Computed values

## Rb3Pb2SnCl9 (P-3m1)
r2SCAN+rVV10 results
Rb 4p orbital occupancy per atom: 6.0
VBM-referenced center of mass of the occupied Rb 4p partial DOS: -11.78 eV
Pb 6s orbital occupancy per atom: 1.9
VBM-referenced center of mass of the occupied Pb 6s partial DOS: -7.49 eV
Pb 6p orbital occupancy per atom: 1.3
Sn 5s orbital occupancy per atom: 1.9

## Hf2CrIr (P4/mmm)
r²SCAN results
nearest-neighbour Hf–Cr distance: 2.80 angstrom
nearest-neighbour Hf–Ir distance: 2.80 angstrom

## CsGd2Ag3Te5 (Cmcm)
r2SCAN+rVV10 results
VBM-referenced center of mass of the occupied Gd 4f partial DOS: -5.59 eV
Te 5s orbital occupancy per atom: 1.7
VBM-referenced center of mass of the occupied Te 5s partial DOS: -11.04 eV
Te 5p orbital occupancy per atom: 4.7
VBM-referenced center of mass of the occupied Te 5p partial DOS: -2.42 eV

## CdAs2 (I4122)
r2SCAN+rVV10 results
electron density-of-states effective mass: 0.29 m₀
effective DOS N_c (T = 300 K): 4e+18 per cm³
energy of the next conduction band above the lowest one: 1.91 eV
effective hole mass: 0.44 m₀
m_dh*: 0.45 m₀
effective density of states in the valence band at 300 K: 7.5e+18 per cm³
expt.: hole mass 0.094 m_e (tetragonal, single crystal, longitudinal, cyclotron resonance)

## TbCoO3 (Pnma)
r2SCAN+U results
total moment (4f moments not included): 0.00 μB per formula unit

## Rb2Si2O5 (C2/c)
r²SCAN results
hole effective mass at 9° from [101]: 3.5 m₀
hole effective mass at 12° from [10−1]: 19 m₀

## Y2RuPt (P4/mmm)
r²SCAN results
Y 4d orbital occupancy per atom: 2.0
centre of gravity of the occupied Y 4d states with respect to the Fermi energy: -2.50 eV
Ru 4d orbital occupancy per atom: 7.5
centre of gravity of the occupied Ru 4d states with respect to the Fermi energy: -1.64 eV
Pt 5d orbital occupancy per atom: 9.0
centre of gravity of the occupied Pt 5d states with respect to the Fermi energy: -3.65 eV

## La7BBr12 (R-3)
r2SCAN+rVV10 results
ΔE_f: -1.9 eV/atom